Calculations on a (10-10) surface slab of ScZn₆Zr₂ (approximately 13 Å in thickness, {11-20}-oriented in the parent hexagonal frame, lithium in place of the outermost zinc) with HISS yield a work function φ of 4.18 eV.
Calculations on the (100) facet of CrB-type GeY (d_slab = 4.2 Å) with DFT-r2SCAN yield a work function φ of 3.78 eV.
Calculations on the (100) facet of La₃Ni (Pnma) (d_slab = 3.5 Å) with DFT-PBEsol yield a work function φ of 3.01 eV.
With DFT-r2SCAN, we obtain for a (100) surface slab of C₅Ta₂Zr₃ (thickness ≈ 14 Å, indexed as {211} in the underlying cubic cell, Al substituted for the outermost Ta) a work function φ of 5.14 eV.
With DFT-HSE06, we obtain for the (001) surface of Pt2Cu13 (P-1) (10.9 Å film) a work function φ of 4.56 eV.
Calculations on the (10-10) facet of AgSc₆Te₂ (P-62m) (d_slab = 20.2 Å) with DFT-PBEsol yield a work function φ of 3.52 eV.
Calculations on the (001) facet of AsPd₄ (P-42₁c) (d_slab = 11.3 Å) with r2SCAN+SOC yield a work function φ of 4.72 eV.
Calculations on the (10-11) facet of Co₆Ge₆Sc (P6/mmm) (d_slab = 3.8 Å) with r2SCAN+rVV10 yield a work function φ of 4.69 eV.
With DFT (LDA), we obtain for the (11-20) facet of CGaTi₆ (R-3) (d_slab = 11.6 Å) a work function φ of 3.44 eV.
Calculations on the (100) facet of SiTi (Cmmm) (d_slab = 9.0 Å) with DFT-r2SCAN yield a work function φ of 3.91 eV.
With MS-PBEl, we obtain for the (10-10) facet of Ni₂PtZn₃Zr₃ (P-62m) (d_slab = 18.0 Å) a work function φ of 3.63 eV.
Calculations on a (110) surface slab of Pt₄Ta₃ (thickness ≈ 7 Å, Mo substituted for the outermost Ta) with EV93 (remark: doubtful) yield a work function φ of 4.19 eV.
With r2SCAN+SOC, we obtain for the (100) facet of AuSnSrZn₂ (I4mm) (d_slab = 6.7 Å) a work function φ of 3.75 eV.
Calculations on the (001) facet of Ga₂IrSc (P2₁/m) (d_slab = 14.4 Å) with r2SCAN+SOC yield a work function φ of 3.44 eV.
With DFT-PBEsol, we obtain for the (100) surface of FePd2Ni5 (I4/mmm) (3.6 Å film) a work function φ of 5.05 eV.
Calculations on the (10-10) surface of Ca3Pt2In3 (P-62m) (6.4 Å film) with HSEsol yield a work function φ of 3.02 eV.
Calculations on the (110) facet of BaCuGa₂Pd (P4/nmm) (d_slab = 10.9 Å) with DFT-r2SCAN yield a work function φ of 3.18 eV.
Calculations on the (010) facet of Hf₂IrO₈Ti (Cmm2) (d_slab = 10.1 Å) with DFT-HSE06 yield a work function φ of 5.88 eV.
With r2SCAN+rVV10, we obtain for a nanosheet of ClCr₂ISe₂ (Pmm2) (2 layers thick) (remark: doubtful) a work function φ of 6.44 eV.
With DFT (LDA), we obtain for a (001) film of Zr3NbBi (about 11 Å thick (on the ordered crystal's own axes)) a work function φ of 4.38 eV.
With DFT (LDA), we obtain for the (101) facet of Au₄Cu (I4/mmm) (d_slab = 5.7 Å) a work function φ of 5.45 eV.
Calculations on the (100) facet of Pd₃W (Pmmn) (d_slab = 4.5 Å) with r2SCAN+SOC yield a work function φ of 5.09 eV.
With HISS, we obtain for the (100) facet of FeGaPt₃ (C2/c) (d_slab = 6.5 Å) a work function φ of 5.06 eV.
With DFT-r2SCAN, we obtain for the (11-20) facet of B8 AlP (d_slab = 10.7 Å) a work function φ of 5.72 eV.
With r2SCAN+D3(BJ)-ATM, we obtain for the (010) surface of Ag2Cu7Al3 (Imm2) (16.6 Å film) a work function φ of 4.49 eV.
Calculations on the (100) facet of Hf₂ScSi₂ (P4/mbm) (d_slab = 3.5 Å) with DFT-r2SCAN yield a work function φ of 3.53 eV.
Calculations on the (11-20) facet of Al₂BaZn (R-3m) (d_slab = 8.6 Å) with DFT-r2SCAN yield a work function φ of 3.33 eV.
With optB88-vdW, we obtain for the (010) facet of CNbV₂ (Cmcm) (d_slab = 13.2 Å) a work function φ of 4.07 eV.
With DFT-HSE06, we obtain for a (010) surface slab of Co₂LaZn₅ (about 7 Å thick, orientation given in the ordered crystal's axes, with silver in place of the outermost zinc) a work function φ of 3.91 eV.
Calculations on the (100) facet of BFeY (P4/nmm) (d_slab = 7.0 Å) with DFT-HSE06 (remark: doubtful) yield a work function φ of 3.48 eV.
Calculations on the (010) facet of AuCuSr₂ (P2₁/m) (d_slab = 6.7 Å) with DFT-r2SCAN yield a work function φ of 2.77 eV.
With r2SCAN+D3(BJ)-ATM, we obtain for the (100) facet of BaCuGa₃ (I4mm) (d_slab = 8.8 Å) a work function φ of 3.36 eV.